With DD-PBE0, we obtain for substitutional Cl on the O site in amorphous Ga-Zn-O (Ga:Zn = 2:1) (O site, originally CN = 3 with r(O–Ga) = 1.84, 1.86, 1.87 Å, EC − EF = 0, w.r.t. ½Cl₂ and ½O₂) (remark: a learned potential made the glass; not checked against measurements; one site in one model) a formation energy at charge +1 of 4.27 eV.
With RPBE on rescaled r²SCAN geometries, we obtain for a free-standing (110) slab, 2.95 nm thick, of cubic AlRu in #221 (14-atomic-layer slab, ordered O adsorption on the top side at a coverage of 7.9 × 10¹⁴ atoms/cm², conduction along [001] at 300 K) (remark: not checked against measurements; functionals differ widely on its moments) a G_ball/W of 43.9 G₀/nm, a Sharvin conductance per unit area of 1.14 ×10¹⁵ S/m², a ballistic conductance per area normalized to the bulk value of 0.917, an electrical conductivity normalized to the bulk value for the same constant relaxation time of 0.727 and a ballistic conductance normalized to the clean-film value in the same crystallographic direction of 0.972.
Calculations on the dissociation step *CH₂C → *CH₂ + *C on the (0001) facet of Ru with rev-vdW-DF2 (remark: this method missed its lab check) yield an activation energy (Ea) relative to the adsorbed reactant state of 1.47 eV.
Calculations on an O atom (bonded to 2 In and 1 Zn; 2.49 Å from the defect) at an O vacancy (charge +2; the missing O was bonded to 2 In and 2 Zn; nearest metals In at 2.2 Å, Zn at 2.3 Å, Zn at 2.4 Å, In at 2.6 Å and Zn at 3.4 Å) in amorphous In-Zn-O with In:Zn = 1:2 with DFT-r2SCAN (remark: not checked against measurements; a learned potential made the glass; includes a lasting rearrangement of the glass; without the cell's charged background, about 0.2 eV higher per unit of positive charge; with the core hole its sign may differ) yield an O 1s binding energy shift without final-state effects, relative to the O average in the defect-free film of 0.06 eV and an O 1s binding energy shift without final-state effects, relative to the same atom in the absence of the defect of 0.68 eV.
Calculations on the aqueous conversion of [Cd(C3H4N2)(H2O)5]²⁺ (octahedral, singlet, ligand bound by 1 ring N, protonated at ring N) to [Cd(C3H4N2)(H2O)4]²⁺ (trigonal bipyramidal, singlet, ligand bound by 1 ring N, protonated at ring N) (balanced by liquid water; ligand, in any protonation state: pyrazole) with r²SCAN-D4/SMD//B3LYP-D4 with no outer waters (remark: not checked against measurements) yield a ΔG⦵ at 25 °C of 11.3 kJ mol⁻¹.
Calculations on a single gas-phase pair of neutral H and Ba atoms (lowest electronic state located, positive if the negative end points away from Ba) with scalar-relativistic r²SCAN yield a dipole moment at a separation of 0.05 Å of 0.22 D, a dipole moment at a separation of 0.07 Å of 0.08 D, a dipole moment at a separation of 0.1 Å of 0.54 D, a dipole moment at a separation of 0.125 Å of 0.50 D, a dipole moment at a separation of 0.15 Å of 0.54 D and a dipole moment at a separation of 0.2 Å of 0.85 D.
Calculations on an O atom (bonded to 3 Mo of the surface) of reacted SOCl2 (split into S (on Mo), O (on Mo) and 2 × Cl (on Mo)) on pristine Mo(110) (at a coverage of 0.89/nm²) with PBEsol ΔSCF on r²SCAN+rVV10 geometries (remark: not checked against measurements; other products may be lower) yield an O 1s CLS vs. S-bonded O in gas-phase SOCl₂ (WF of the adsorbate-free surface added) of -3.98 eV.
Calculations on the gas-phase reaction Ti(N(CH3)2)2Cl2 → Ti(N(CH3)2)2Cl + Cl with a collision-limit estimate on ωB97M(2)//PBE0-D3(BJ) with Lindemann falloff (remark: not checked against measurements) yield a log10 of the upper-bound first-order rate constant (s⁻¹) at 300 °C under 100 Pa of N₂ of -23.9.
With r²SCAN on r²SCAN+rVV10 geometries, we obtain for reacted AlMe3 (split into CH3Al (on F) and C2H6 (with no bond to the surface)) on fluorinated monoclinic HfO₂(1̄11) surface (18.3 F/nm²) (at a coverage of 0.76/nm²) (remark: the surface is metastable, as it has a lower form; other products may be lower) a change in vacuum level on adsorption (after minus before) of -1.04 eV.
With ωB97M-V/SMD//B3LYP-D4, we obtain for SiF₃-OSi(CH₃)₃ (a model compound for silanized oxides or low-k films) undergoing Si–O cleavage by HF₂⁻ in aqueous medium (microsolvated by 3 extra waters, 1 mol/L etchant, associative route) (remark: this method missed its lab check; rough, as its top isn't a saddle) a gas-phase electronic energy term in the Gibbs free energy barrier ΔG‡ at 25 °C of -44.0 kJ mol⁻¹, a continuum solvation contribution to ΔG‡ at 25 °C of 13.0 kJ mol⁻¹, a zero-point energy contribution to the Gibbs free energy of activation at 25 °C of 6.8 kJ mol⁻¹, a thermal enthalpy contribution to the Gibbs free energy of activation at 25 °C of 2.2 kJ mol⁻¹ and an activation entropy term −TΔS‡ at 25 °C of 52.2 kJ mol⁻¹.
With r²SCAN+rVV10, we obtain for SiH₃(NiPr₂) adsorbed on OH-terminated 4H-SiC(0001), with one OH on each top Si atom (1.02 intact molecules per nm²) (remark: an idealized termination) a minimum nonbonded H(ads)···H(surf) distance of 2.11 Å.
Calculations on a Zn atom (bonded to 4 O at 1.96 to 2.08 Å) in amorphous-phase InGaZnO₄ (pristine, quenched model 5) with HSE06 on r²SCAN geometries (remark: such values missed their lab check; a learned potential made the glass) yield a ⁶⁷Zn quadrupole coupling constant (C_Q) of -19.2 MHz.
With r²SCAN-D4//ωB97X-D3(BJ), we obtain for the gas-phase reaction HCl + Si(NH2)3 → H + SiCl(NH2)3 (second reactant: a molecular model of a K centre, which is a threefold Si with an unpaired electron; surface modeled: silicon nitride) (remark: not checked against measurements) a ΔH‡ (298 K, doublet path, vs. separated reactants) of 11.0 kJ mol⁻¹.
Calculations on the complex formed by a missing aluminum atom and a missing arsenic atom in zinc-blende AlAs (lowest-energy configuration for each charge state) with DFT-HSE06 (remark: not checked against measurements) yield a (0/-2) charge transition level above the VBM at -1.5% hydrostatic volume change of 1.089 eV, a (0/-2) charge transition level above the VBM at +1.5% hydrostatic volume change of 1.282 eV, an Ev-referenced 0/-2 charge-state transition energy at +2% biaxial strain in the (001) plane, most favourable orientation of 1.190 eV and a CTL (0/-2) from the valence band edge at +1% strain, [110] uniaxial loading, most favourable orientation of 1.191 eV.
With PBE0-D3(BJ)/SMD//B3LYP-D4, we obtain for Ga–As bond cleavage in Ga(OH)₂(H₂O)-AsH₂ (a cluster model of GaAs) by HF in aqueous solution (extra explicit waters: 3, etchant: 1 M, path: new group binds to the metal first) (remark: this method missed its lab check; the metal has fewer neighbors than in many solids, so may react far more easily than its film; the metal may hold too few waters; ωB97M-V's barriers on metals are below measured ones) a maximum Gibbs energy rise from the reactants or any minimum to a later transition state at 25 °C of 70.8 kJ mol⁻¹ and a common logarithm of the transition-state theory (TST) rate per bond per second in 1 molar etchant at 25 °C of 0.4.
With harmonic transition-state theory on rev-vdW-DF2, we obtain for the surface reaction SiH₂N(C(CH₃)(NCH₃))(CH₃)(ads) → Me-amd(ads) + SiH₂(ads) on NiSi₂(111) (Si termination) (Me-amd: N,N'-dimethylacetamidinate) (remark: this method missed its lab check on barriers) a log10 of the rate constant of the forward reaction in s⁻¹ at 200 °C of 5.9, a log10 of the rate constant of the forward reaction in s⁻¹ at 300 °C of 7.1, a log10 of the rate constant of the forward reaction in s⁻¹ at 400 °C of 8.0 and a log10(k_rev/s⁻¹) at 300 °C, per site at unit coverages of 7.7.
Calculations on carbon in an interstitial position in zinc-blende SiGe (an ordered alloy, charge -1, spin 1/2, about Cs symmetry, nucleus: Ge with 4 Si at 2.42 to 2.51 Å, 3.45 Å from the atom with the most spin) with DFT-HSE06 (remark: the isotropic part lacks core polarization) yield a ⁷³Ge isotropic HF parameter a of -37.2 MHz and a ⁷³Ge axial hyperfine parameter b (defined by A∥ = a + 2b) of 1.05 MHz.
Calculations on the gas-phase dissociative electron attachment e⁻ + Nb(NtBu)(NEt2) → Nb(NEt2)⁻ + NtBu with r²SCAN-D4//ωB97X-D3(BJ) (remark: not checked against measurements; a ground state's spin is unsure) yield a thermochemical reaction threshold ΔE(0 K) of 4.61 eV.
With r²SCAN+rVV10, we obtain for an As dangling bond with mixed Al/Ga/In back bonds (one of each) near the As-terminated In₀.₅Ga₀.₅As(001)/Al₂O₃ interface (1.1 Å into the In0.5Ga0.5As from interface 1, the upper As-terminated (001) face of In0.5Ga0.5As against Al2O3, total charge 0, reaction: As• + H2 → As-H + H) (remark: one path at one site in one model; the released atom ends up bonded, not free; not checked against measurements) a forward reaction barrier of 0.68 eV, an activation energy of the reverse reaction of 0.99 eV and a reaction energy of -0.31 eV.
Calculations on gaseous MoO2ClI (name: chloroiododioxomolybdenum) with ωB97X-D3(BJ) yield a q_Hirshfeld(Mo) of 0.82 e, a Hirshfeld (stockholder) charge of each O atom of -0.30 e, a q_Hirshfeld(Cl) of -0.15 e and a q_Hirshfeld(I) of -0.07 e.
Calculations on the gas-phase dissociation HfCpF3⁻ → HfF3 + Cp⁻ with ωB97M-V//ωB97X-D3(BJ) (remark: not checked against measurements; the ion is at best metastable; a dipole-bound anion wouldn't show in this basis) yield a dissociation energy D_0 of 2.50 eV.
Calculations on the aqueous cleavage of the B-O bond of [B(OH)F2-OSiH3]⁻ (a cluster model of borosilicate glass) by H3PO4 (explicit solvation by 3 extra waters, 1 molar etchant, dissociative channel) with ωB97M-V/SMD//B3LYP-D4 (remark: this method missed its lab check) yield a ΔG(separated reactants → reactant complex) at 25 °C of 6.4 kJ mol⁻¹, a Gibbs energy of the first transition state relative to the separated reactants (B-O breaks and H transfer, 25 °C) of 58.4 kJ/mol, a Gibbs energy of the reaction intermediate referenced to the infinitely separated reactants (after bond scission, with no group in its place, 25 °C) of 54.4 kJ mol⁻¹ and a relative free energy of the product complex (PC) at 25 °C, with the sum of the isolated reactants set to zero of 6.7 kJ mol⁻¹.
Calculations on the ligand-exchange equilibrium [Sn(OH)₄(H₂O)₂] + H₄SiO₄ ⇌ [Sn(H₃SiO₄)(OH)₃(H₂O)₂] + H₂O in water (ligand, in any protonation state: silicate) with ωB97M-V/C-PCM//B3LYP-D4 with no outer waters (remark: not checked against measurements, and ωB97M-V/SMD's mean absolute error on binding constants is 8.1 log units) yield a logarithmic equilibrium constant log K at 25 °C of 2.7.
Calculations on a Cl atom (bonded to Al, and to Al of the surface; one of 2 alike) of intact adsorbed AlCl3 on bare NiAl (110) substrate (at a coverage of 1.08/nm²) with PBEsol ΔSCF on r²SCAN+rVV10 geometries (remark: not checked against measurements) yield a Cl 2p3/2 CLS vs. Al-bonded Cl in gas-phase AlCl₃ (WF of the adsorbate-free surface added) of -2.69 eV.
With a collision-limit estimate on PBE0-D3(BJ), we obtain for the gas-phase reaction Zr(NMe2)2(OiPr)2 → Zr(NMe2)2(OiPr) + OiPr (remark: not checked against measurements) a log10 of an upper bound on the high-pressure rate constant in s⁻¹ at 200 °C of -31.8, a log10 of an upper bound on the high-pressure rate constant in s⁻¹ at 300 °C of -22.7 and a log10 of an upper bound on the high-pressure rate constant in s⁻¹ at 400 °C of -16.4.
Calculations on Ta on Te's site in α-TeO2 in P41212 with DD-RSH-CAM (remark: spin-orbit coupling matters here, and is left out; less sure for a partly filled d or f shell; the host's gap may be too wide; this method missed its lab check) yield a transition level (+/-) above Ev of 2.91 eV and a transition level (+/-) below Ec of 2.02 eV.
With r²SCAN+rVV10 on rescaled r²SCAN geometries, we obtain for Cl trapped at a vacancy of Si in TiSi2 in Fddd (remark: not checked against measurements) a log₁₀ cv for 50% Cl trapping at 100 °C (cv in vacancies per host atom) of -67.4, a log₁₀ cv for 50% Cl trapping at 400 °C (cv in vacancies per host atom) of -37.4 and a log₁₀ cv for 50% Cl trapping at 800 °C (cv in vacancies per host atom) of -23.5.
With r²SCAN ΔSCF on r²SCAN+rVV10 geometries, we obtain for a Si atom (in SiH3; bonded to 3 H, and to O of the surface) of reacted SiH4 (split into SiH3 (on O) and H (on Si)) on dried amorphous SiO₂ surface with strained, exposed Si and a free OH density of 1.4 nm⁻² (at a coverage of 0.69/nm²) (remark: its lab check passed, but had no case like this; one small patch, and a learned potential made the glass; the surface is metastable, as it has a lower form; other products may be lower) a Si 2p3/2 core-electron binding energy (CEBE) from the adsorbate-free substrate's vacuum level on a scale anchored to one measured line of 107.71 eV, a Si 2p3/2 binding energy shift relative to the substrate peak of -1.10 eV, an initial-state Si 2p3/2 chemical shift referenced to the substrate signal of -1.13 eV and a ΔBE_final(Si 2p3/2) vs. substrate peak of 0.03 eV.
With LC-ωPBE-D3(BJ)/SMD//B3LYP-D4, we obtain for the wet-etch step in which aqueous OH⁻ cleaves GeH₃-H at the Ge-H bond (microsolvated by 3 extra waters, 1 mol/L etchant, associative route) (remark: this method missed its lab check; in ωB97M-V/SMD it lies below a neighboring minimum, so is no barrier from that side) a relative Gibbs energy of TS1 (Ge-O formation, 25 °C, separated reactants taken as zero) of 109.4 kJ mol⁻¹.
With rev-vdW-DF2, we obtain for BH₂OC(CH₃)(CHC(CH₃)(O))* on Pt(111) an adsorption-induced change in zero-point energy of -0.09 eV, a net Bader charge of the adsorbate of -0.10 e, an adsorbate-induced work function change, one adsorbate per 1.29 nm² of -0.76 eV and a top harmonic vibrational frequency of the adsorbed species of 3037 cm^-1.
Calculations on tetragonal Al₂Zn₂Ca in #139 (structure optimized with r2SCAN) with HSE06 + Boltzmann transport with a constant mean free path (remark: the same calculation in r2SCAN missed its lab check) yield an apparent carrier concentration from the magnitude of the mean Hall coefficient at 295 K of 3.95 ×10²² cm⁻³ and a Hall mobility per nm of mean free path at 295 K of 1.36 cm² V⁻¹ s⁻¹.
Calculations on an O atom (bonded to 3 Ga; 3.65 Å from the defect) at interstitial H (charge +1; as a hydroxyl; nearest metals Ga at 2.3 Å, Ga at 2.6 Å, Ga at 2.7 Å, Ga at 2.8 Å and Ga at 2.9 Å) in amorphous Ga2O3 with HSE06 on r²SCAN geometries (remark: such values missed their lab check; a learned potential made the glass; includes a lasting rearrangement of the glass) yield a ¹⁷O quadrupole coupling constant (C_Q) of 5.63 MHz.